With r2SCAN+rVV10, we obtain for a surface Ge atom (bonded to 3 Ge, and to N of the adsorbate; 0.6 Å below the adsorbate-free surface's top heavy atom; one of 2 alike) beside intact adsorbed Hf(NMe2)4 on pristine p(2×2)-reconstructed Ge(100) with buckled dimers (adsorption density 0.78 nm⁻²) a shortest bond length Ge-Ge of 2.45 Å, a longest bond length Ge-Ge of 2.53 Å and a bond length Ge-N (to the adsorbate) of 2.02 Å.